DFT results

## Mg4Zn3O7 (C2/m), C2/m order with 48% unlike pairs
rigid-ion Morse (force field) results
cell volume per atom: 9.3 A^3/atom

## KLaHf2O6 (#121), +1.5% uniaxial strain along [001]
PBEsol results
length of lattice vector a: 5.663 angstrom
lattice constant c: 8.447 angstrom
density ρ: 7.734 g/cm^3
average nearest-neighbour interatomic distance: 2.185 angstrom
shortest K nearest-neighbour distance: 2.772 angstrom
longest center-to-vertex distance in the K coordination polyhedron: 3.532 angstrom

## GaAlN2 (#156), P3m1 order with 12% unlike pairs
HSE06 results
calculated energy gap: 3.56 eV

## Cd2ZnS3 (I-4m2)
PBEsol results
calculated smallest direct gap: 1.223 eV